Formula & Symmetry & System & Functional & Remark & Result \\
\hline
monoclinic HfO2 (-111) surface after fluorination (18.3 × 10¹⁴ F atoms/cm²) & - & Si atom (bonded to 3 H and N) of intact adsorbed SiH3(NiPr2), coverage 0.76 × 10¹⁴ cm⁻² & r2SCAN on r2SCAN+rVV10 geometries & the surface is metastable, as it has a lower form; a bond of the surface opens & ground-state q_Bader(Si) 2.74 e; Bader charge on Si in the core-hole state, including the charge of the hole 2.08 e; adsorbate Bader electron gain in the core-hole state (overstates charge transfer) 0.12 \\
Fe_2 on O-terminated TiN(111), O filling every site of the next N layer & - & unreacted with the surface & r2SCAN+rVV10 & this method missed its lab check; an idealized termination & heaped or upright minus flat-lying energy difference 0.63 eV \\
bare (0001)-oriented α-Al2O3 substrate & - & ordered monolayer of the carboxylic acid C7HF5O2 (R-COOH → RCOO* + H*, R = pentafluorophenyl, H* on a surface anion), packing density 2.56 molecules/nm², 1 per supercell & r2SCAN+rVV10 on rev-vdW-DF2 geometries & not checked against measurements & energy change per molecule on reaction of the gas with the uncoated surface (negative if energy is released) -2.83 eV \\
sublimation Y2(OtBu)2(C5H5)4(s) → Y2(OtBu)2(C5H5)4(g) & - & P21/c molecular solid, 2 f.u. in each primitive cell, hypothetical packing borrowed from the analogous erbium compound & r2SCAN-D4//rev-vdW-DF2 & the same calculation in rev-vdW-DF2 missed its lab check on differences between like compounds & E_sub (no ZPE or thermal corrections) 148.6 kJ/mol; sublimation enthalpy ΔH_sub at 298 K 144.6 kJ/mol; D4 term of the sublimation energy excluding zero-point and thermal effects 98.4 kJ/mol \\
anatase-phase TiO2 (space group I41/amd) with 3.12% of the Ti atoms replaced by Zr (9.1×10²⁰ cm⁻³) & - & periodically repeated neutral dopants, lattice constants fixed at the undoped r2SCAN values, no SOC & r2SCAN & the same calculation in HSE06 missed its lab check & calculated energy gap change due to doping, between the band edges of host character 0.032 eV \\
Pca2_1 Hf0.5Zr0.5O2 (101) slab in vacuum (8 cation layers) & - & P ∥ c, alternating Hf/Zr planes, 3 HF(ads)/37 Å² on each face & r2SCAN+rVV10 & not checked against measurements; it may have no barrier to the lower form; only metastable & vertical distance from cation layer 1 to cation layer 2, counted from the surface with positive bound charge 1.732 Å; vertical distance from cation layer 2 to cation layer 3, counted from the surface with positive bound charge 1.857 Å; vertical distance from cation layer 3 to cation layer 4, counted from the surface with positive bound charge 1.847 Å; vertical distance from cation layer 4 to cation layer 5, counted from the surface with positive bound charge 1.832 Å; vertical distance from cation layer 5 to cation layer 6, counted from the surface with positive bound charge 1.843 Å; vertical distance from cation layer 6 to cation layer 7, counted from the surface with positive bound charge 1.830 Å \\
reaction RhCp(CO)2* + O* → Rh(CO)2* + cyclo[CH(O)CHCHCHCH]* on Rh(100) & - & - & harmonic transition-state theory on optB88-vdW//rev-vdW-DF2 & the same calculation in rev-vdW-DF2 missed its lab check on barriers; an adsorbate's ring lies on the surface, and has nearly left its metal; the path's real top is probably higher; only an estimate, as no saddle converged & log10 of the forward rate coefficient in s⁻¹ per surface site at 200 °C, for unit coverages of the reactants 0.1; log10 of the forward rate coefficient in s⁻¹ per surface site at 300 °C, for unit coverages of the reactants 2.3; log10 of the forward rate coefficient in s⁻¹ per surface site at 400 °C, for unit coverages of the reactants 3.7 \\
interstitially incorporated Co in amorphous WO3 & - & lowest-energy site per supercell, averaged over supercells & r2SCAN & not checked against measurements; a learned potential made the glass & transition level ε(2+/3+) measured from the VBM 0.97 eV \\
SiH3Cl adsorbed on Si-terminated IrSi(011) (axes b < a < c) precovered with 4.4 PF3 per nm² & - & surface cell area 1.57 nm² & RPBE//rev-vdW-DF2 & the same calculation in rev-vdW-DF2 missed its lab check on clean surfaces & adsorption energy E_ads (negative = bound) 0.25 eV \\
Mo(NH3)I2* decomposition to Mo(NH2)I2* + H* over Mo/N-terminated β-Mo2N(001) & - & - & harmonic transition-state theory on RPBE//rev-vdW-DF2 & the barrier may be too low, as DFT didn't follow the whole path & log₁₀ of the forward rate constant kf (s⁻¹) at 200 °C 1.9; log₁₀ of the forward rate constant kf (s⁻¹) at 300 °C 3.8; log₁₀ of the forward rate constant kf (s⁻¹) at 400 °C 5.1 \\
hydroxylated hexagonal La2O3(0001) at a coverage of 10.0 OH per nm² & - & band of the bend of OH bonded to Hf and two La (the highest in wavenumber of 4 such; one mode per cell) at the reacting site after the step O-HfCl3* + H2O → O-HfCl2(OH)* + HCl (earlier: HfCl4 binds at O-H and loses Cl as HCl), cell area 1.2 nm² & rev-vdW-DF2 & such values missed their lab check in r2SCAN+rVV10; one of several forms of this termination; the product may have lower forms & harmonic frequency 818 1/cm \\
HfN & Fm-3m, cubic & free-standing (111) slab, 0.65 nm thick,, thickness 5 atomic layers, two Hf-terminated surfaces, T = 300 K, I ∥ [10-1] & RPBE on rescaled r2SCAN geometries & not checked against measurements; very sensitive to the Fermi level & width-normalised Sharvin conductance GSh/W 5.18 G₀/nm; specific ballistic conductance Gb/A 0.610 ×10¹⁵ S/m²; ballistic conductance per unit area normalised by its bulk value 0.540; (σ/τ)/(σ/τ)_bulk at equal constant τ 0.200; G↑/(G↑ + G↓) in the ballistic limit (↑ = majority spin) 28 % \\
one S atom filling a single Co vacancy 3.8 Å beneath the Co/Si-terminated (110) facet of CoSi2 & - & - & RPBE on rescaled rev-vdW-DF2 geometries & the same calculation in rev-vdW-DF2 missed its lab check on pure metals & E_sub (S vs. H2S(g) − H2(g), Co vs. FM solid Co) 2.44 eV \\
Si(100)-(2×1) surface with one NH2 and one H per dimer (all NH2 on the same side of the dimer row) & - & etch step (*Si)2(*SiH)Si(NH2) + HF(g) + HF(g) → (*Si)2SiF(NH2) + *SiH2 + HF(g) (HF breaking the Si-Si dimer bond, with a second HF as the proton's relay), 1.18 nm² surface cell & r2SCAN+rVV10 & this method missed its lab check on barriers; a higher saddle may lie on the way; the relay never takes the proton & energy barrier from the adsorbed reactants to the transition state 1.90 eV; ETS (relative to separated reactants) 0.20 eV; activation energy Ea of the reverse reaction from an intermediate 2.19 eV \\
isolated h-BN monolayer & - & one impact of a neutral 5 eV H atom, 0° incidence (along the normal), aimed 0.1 Å from the top B atom, passing a top B at 0.10 Å and a top N at 1.38 Å, slab temperature 0 K, depths from the uppermost host atom, positive into the slab & r2SCAN molecular dynamics & one trajectory, not a mean & instantaneous slab kinetic energy (t = 12.7 fs) 0.52 eV; instantaneous slab kinetic energy (t = 14.9 fs) 0.43 eV; instantaneous slab kinetic energy (t = 55.1 fs) 0.43 eV \\
single NbOBr2 sheet adopting the NbOI2 crystal structure & - & strain of +2% along the metal-oxygen chains, halogen-bridged lattice constant held, relaxed from polar initial positions & HSE06 on r2SCAN+rVV10 geometries & not checked against measurements & calculated energy gap 2.00 eV \\
HfC & Fm-3m, cubic & vacancy-mediated migration of antimony, substitutional on the Hf site, paired with a Hf vacancy, chemical potentials limited by the elemental phases or spontaneous vacancy formation, competing compounds neglected & PBEsol on r2SCAN geometries & the same calculation in r2SCAN missed its lab check; a lower path may be missing; diffusion in real samples may be far faster & Ea for diffusion, equilibrium cv, Hf-rich 11.44 eV; Ea for diffusion, equilibrium cv, C-rich 10.22 eV \\
tin adatom on molybdenum (100) & - & - & RPBE & the same calculation in r2SCAN+rVV10 missed its lab check on barriers & hopping barrier along the easiest diffusion direction 1.201 eV; exchange diffusion barrier with a surface atom 1.425 eV \\
wurtzite GaN & P63mc & Ca on Ga's site next to P on N's site, net spin 1 μB at charge 0 and 0 μB at charge -1 & r2SCAN & the pair isn't bound at some charges & mass-weighted structural difference ΔQ = (Σ mi ΔR_i²)^½ between charge states 0 and -1 2.03 amu^½ Å; maximum atomic displacement between charge states 0 and -1 0.17 Å \\
a-Si:H (10% H, H12Si108 cell) & - & one Kr atom, at one cell's bottleneck, in a ring of 16 Si atoms, centred 1.36 Å from the nearest atom of the undisturbed glass, closest contact Kr to H 2.31 Å & r2SCAN+rVV10 & not checked against measurements; a learned potential made the glass & permeation energy barrier ΔE_perm (top of the easiest pathway through the glass, with the free gas as zero) 2.48 eV; activation energy for diffusion, from the most stable site to the top of the easiest path through the glass 2.17 eV; zero-point energy (ZPE) correction to the energy barrier for permeation 0.02 eV \\
zinc blende AlAs & F-43m, cubic & interstitial hydrogen, overall spin moment 1 μB when the defect charge is 0, 0 μB when it is -1 & HSE06 + one-dimensional multiphonon theory & one charge is never the lowest (negative U); from an extrapolated curve; such values missed their lab check badly, and real capture can be far faster & electron-capture cross section of the 0 charge state at 300 K, direct multiphonon process 4.5e-16 cm²; electron-capture cross section of the 0 charge state at 150 K, direct multiphonon process 4.4e-17 cm²; electron-capture cross section of the 0 charge state at 450 K, direct multiphonon process 1.3e-15 cm²; direct multiphonon rate coefficient for electron capture at T = 300 K into the defect with initial charge q = 0 8.9e-09 cm³/s; apparent activation energy for thermally activated electron capture, from σn(T) near 300 K, capture at charge 0 0.08 eV \\
amorphous Ga-Zn oxide (Ga:Zn = 2:1) & - & Ga atom (neighbours O at 1.86, 1.86 and 1.92 Å; nearest metal Zn at 2.69 Å; 3.05 Å from the defect) with the most spin in its sphere at an O vacancy holding one H (charge 0; as H on metal; the missing O was bonded to 3 Ga; nearest metals Ga at 2.2 Å, Ga at 2.3 Å, Ga at 2.4 Å, Ga at 2.7 Å and Zn at 3.0 Å) & r2SCAN & not checked against measurements; a learned potential made the glass; this method's Ga and In couplings were 30 to 70% too small in two measured radicals; the isotropic part lacks core polarization; this form is never the stable one in HSE06 & ⁶⁹Ga isotropic hyperfine coupling constant 2915 MHz; smallest-magnitude principal component of the ⁶⁹Ga HFC tensor 2845 MHz; intermediate-magnitude principal value of the ⁶⁹Ga hyperfine tensor 2846 MHz; principal ⁶⁹Ga HFCC (largest in magnitude) 3055 MHz \\
gaseous Cr(C17H23)2 (C17H23 has SMILES CC(C)(C)c1c[c-](C(C)(C)C)c2ccccc12) & - & from the crystalline phase in P21/c with Z_prim = 4 & r2SCAN on an unrelaxed geometry taken from a crystal & - & E(S = 2) − E(S = 1) 47 kJ/mol; E(S = 0) − E(S = 1) 105 kJ/mol \\
6-fold site of α-AlF3(01-12) & - & reaction Al(N2H4)* + 3 F* → Al vacancy + AlF3(N2H4)(g) at a top Al atom (originally bonded to 6 F), 1.92 nm² surface cell & HSE06-D3(BJ)//r2SCAN+rVV10 & not checked against measurements; a state may be metastable & E_des of the etch product 5.93 eV \\